Co4Ag3 [I4/mmm]
functional: DFT-HSE06
D(E) averaged from about 0.2 eV below to about 0.2 eV above EF: 0.245 states/eV per atom
spin polarization near EF: -16.04 %
largest atomic spin magnetic moment: 2.111 μB